RPBE on rescaled r2SCAN geometries run on hexagonal Re [P6_3/mmc, no. 194], C–vacancy complex, 5 Re in the C coordination shell, counting the energy to form the vacancy, C chemical potential set by diamond (remark: not checked against measurements) finished: solution energy (without zero-point energy) = 2.72 eV
r2SCAN meta-GGA run on orthorhombic Mo2C [Pbcn, no. 60], Sn atom occupying a Mo lattice site (remark: not checked against measurements) finished: solution energy (against bulk Sn and bulk Mo) = 3.04 eV
r2SCAN on r2SCAN+rVV10 geometries run on MgSiO3 with an amorphous structure, one Kr atom, site of lowest insertion energy in one supercell, nearest atom of the unperturbed glass 2.61 Å from its center, tightest contact Kr–Mg 2.64 Å (remark: not checked against measurements; a learned potential made the glass; bonds of the glass change) finished: solution energy (from the free gas, negative if bound) = 0.98 eV
RPBE on r2SCAN geometries run on an extra Ag atom in amorphous Ta2N, relaxed from the largest voids, mean over sites (remark: not checked against measurements; a learned potential made the glass; an estimate, as the glass settled further at some sites) finished: solution energy (against bulk Ag) = 1.39 eV
r2SCAN meta-GGA run on an extra Y atom in amorphous Ru50Zr50, relaxed from the largest voids, mean over sites (remark: not checked against measurements; a learned potential made the glass) finished: solution energy (against bulk Y) = 0.78 eV, solution energy at the easiest hop's saddle (against bulk Y) = 2.29 eV
r2SCAN+rVV10 on r2SCAN geometries run on an extra In atom in amorphous CaMgSi2O6, charge +3, Fermi level at mid-gap, mean over cells' lowest sites (remark: not checked against measurements; a learned potential made the glass) finished: solution energy (against bulk In) = 1.20 eV, solution energy (against a free In atom) = -1.45 eV
r2SCAN+rVV10 on r2SCAN geometries run on titanium interstitial in amorphous Si2N2O, charge q = +2, EF − E_VBM = Eg/2, mean of the per-cell minimum-energy sites (remark: not checked against measurements; a learned potential made the glass; the guest binds to a flaw of the glass in some cells) finished: solution energy (against bulk Ti) = 0.11 eV, solution energy (against a free Ti atom) = -4.77 eV
HSE06 on r2SCAN geometries run on one Ni interstitial in carbon-doped oxide (SiCOH) with one in four bridges being CH2, charge q = +2, EF − E_VBM = Eg/2, mean of the per-cell minimum-energy sites (remark: not checked against measurements; the glass is a bond-switching model) finished: solution energy (against a free Ni atom) = 0.73 eV
PBEsol on r2SCAN geometries run on MoP [P-6m2], interstitial Rh (remark: not checked against measurements) finished: solution energy (against bulk Rh) = 4.63 eV
r2SCAN meta-GGA run on germanium interstitial in amorphous Ti38B25N37, seeded in the largest open-volume sites and relaxed, site-averaged (remark: not checked against measurements; a learned potential made the glass) finished: solution energy (against bulk Ge) = 1.98 eV
HSE06 on r2SCAN geometries run on extra Ni atom in porous organosilicate glass (SiCOH) with two methyl groups to three Si, charge q = +1, EF − E_VBM = Eg/2, mean of the per-cell minimum-energy sites (remark: not checked against measurements; the glass is a bond-switching model) finished: solution energy (against a free Ni atom) = -1.88 eV
r2SCAN meta-GGA run on Ni2Al3 [P-3m1], Sc on Al's site, the lowest of the inequivalent sites, rich limits set by the pure elements or spontaneous vacancies, ignoring other compounds (remark: not checked against measurements) finished: solution energy (Ni-rich, Sc from bulk Sc) = -0.31 eV, solution energy (Al-rich, Sc from bulk Sc) = 0.76 eV